{"formula": "monoclinic zirconium dioxide", "case": "Rh_Zr center, charge -2, spin 1/2, about C1 symmetry, nucleus: Zr with 7 O at 1.98 to 2.27 Å, 3.26 Å from the atom with the most spin", "xc": "r2SCAN on HSE06 geometries", "remark": "not checked against measurements; this charge is never the stable one", "⁹¹Zr nuclear quadrupole coupling constant (NQCC) [MHz]": -35.0}
{"formula": "HfZrO4", "sg": "Pc", "case": "Ga on Hf's site next to Ta on Hf's site, polar orthorhombic phase, Hf and Zr in alternate (001) planes, charge -1, spin 1/2, about C1 symmetry, nucleus: Zr with 7 O at 2.03 to 2.29 Å, 3.44 Å from the atom with the most spin", "xc": "r2SCAN on HSE06 geometries", "remark": "not checked against measurements", "⁹¹Zr nuclear quadrupole coupling constant (NQCC) [MHz]": -24.3}
{"formula": "o-hafnia", "sg": "Pca2_1", "case": "Ta_Hf-Zr_Hf associate, charge -1, spin 1, about C1 symmetry, nucleus: Zr with 7 O at 2.06 to 2.32 Å, part of the defect, 3.34 Å from the atom with the most spin", "xc": "HSE06", "remark": "not checked against measurements; the electron may be partly the host's own", "⁹¹Zr nuclear quadrupole coupling constant (NQCC) [MHz]": 17.7, "ηQ": 0.63}
{"formula": "ZrSiO4", "sg": "I41/amd", "case": "N on O's site, charge +2, spin 1/2, about C1 symmetry, nucleus: Zr with 8 O at 2.04 to 2.53 Å, 3.43 Å from the atom with the most spin", "xc": "PBEsol on HSE06 geometries", "remark": "a lower, rearranged state exists", "⁹¹Zr nuclear quadrupole coupling constant (NQCC) [MHz]": -43.4, "net spin within the atom's Voronoi cell [electrons]": 0.006}
{"formula": "2H-aluminum nitride", "case": "Sc_Al-Zr_Al associate, charge -1, spin 1, about Cs symmetry, nucleus: Zr with 5 N at 2.09 to 2.71 Å, part of the defect and with the most spin", "xc": "DD-PBE0 on HSE06 geometries", "remark": "not checked against measurements", "⁹¹Zr nuclear quadrupole coupling constant (NQCC) [MHz]": -29.1}